DFT results

The band of the bend of OH bonded to Si (mixed with the Si-O stretch of OH bonded to Si; one mode per cell) at the reacting site after the step O-HfCl3* + H2Se → O-HfCl2(SeH)* + HCl (earlier: HfCl4 binds at O-H and loses Cl as HCl) on α-cristobalite SiO2(101) with 4.9 single silanols per nm² (1.6 nm² cell) was studied in r2SCAN+rVV10 (remark: such values missed their lab check in r2SCAN+rVV10; the product may have lower forms), where its harmonic frequency equals 1006 1/cm.